Computed values

| crystal | space group | functional | total magnetic moment per atom [Bohr magnetons per atom] |
|---|---|---|---|
| Na2Re3O9 | P-3m1 | DFT (r2SCAN) | 0.00 |
| LuPtSn | P-62m | DFT (r2SCAN) | 0.00 |
| BaHgPb | P63/mmc | r²SCAN+rVV10 | 0.00 |
| CaMg5SbAs3 | P3m1 | DFT (r2SCAN) | 0.00 |